Calculated properties

SnCoSc [Fmmm], (110) surface, t_film = 9.1 Å / GGA-PBEsol / E_surf: 1.18 J/m^2
beta-NaFeO2-type zinc germanium nitride, (100) surface, t_film = 8.1 Å / GGA-PBEsol / E_surf: 1.69 J/m^2
GaBP2 [R3m], (11-20) surface, t_film = 7.1 Å / DFT-LDA (remark: doubtful: it includes the strain energy of another functional's geometry) / E_surf: 0.84 J/m^2
ordered In0.5Al0.5Sb [R3m], (11-20) surface, t_film = 9.1 Å / GGA-PBE / E_surf: 0.41 J/m^2
chalcopyrite CaGeN2, (110) surface, t_film = 5.7 Å / PBE+D3(BJ) / E_surf: 1.66 J/m^2
Ag [Fm-3m], (111) surface, 11.7 Å film / PBE+D3 (remark: doubtful: it includes the strain energy of another functional's geometry) / E_surf: 1.36 J/m^2 [lab value: Ag (Fm-3m): mean surface energy 1.14 J/m² (crystal-vapor)]
rock-salt lithium chloride [Fm-3m], (110) surface, t_film = 14.6 Å / PBE+D3(BJ) (remark: doubtful: it includes the strain energy of another functional's geometry) / E_surf: 0.52 J/m^2
AlCu2InO4 [P-3m1], (11-20) surface, 7.8 Å film / PET-MAD-S 1.6 (machine-learned potential) / E_surf: 0.95 J/m^2
BaNaP [P-62m], (10-10) surface, t_film = 20.4 Å / GGA-PBE (remark: doubtful: it includes the strain energy of another functional's geometry) / E_surf: 0.55 J/m^2
Mg2STe [Cm], (010) surface, 4.3 Å film / SevenNet-l3i5 (machine-learned potential) / E_surf: 0.27 J/m^2
rock-salt PbSe [Fm-3m], (110) surface, 13.2 Å film / RPBE (remark: doubtful: it includes the strain energy of another functional's geometry) / E_surf: 0.16 J/m^2
KHS [P21/m], (110) surface, 9.5 Å film / r²SCAN (remark: doubtful: it includes the strain energy of another functional's geometry) / E_surf: 0.14 J/m^2
zinc-blende aluminum phosphide [F-43m], (110) surface, t_film = 3.9 Å / revPBE+D3(BJ) (remark: doubtful: it includes the strain energy of another functional's geometry) / E_surf: 1.06 J/m^2
Li3Cl2I [I4/mmm], (100) surface, 9.7 Å film / WC (remark: doubtful: it includes the strain energy of another functional's geometry) / E_surf: 0.20 J/m^2
Ca2CuO2Cl2 [I4/mmm], (100) surface, 5.7 Å film / r²SCAN (remark: doubtful: it includes the strain energy of another functional's geometry) / E_surf: 0.99 J/m^2
wurtzite indium phosphide [P6_3mc], (11-20) surface, t_film = 8.3 Å / CHGNet 0.3.0+D3(BJ) (machine-learned potential) / E_surf: 0.39 J/m^2 [lab value: InP (F-43m): surface energy 0.86 J/m² (single crystal, (110) face, indentation bend fracture)]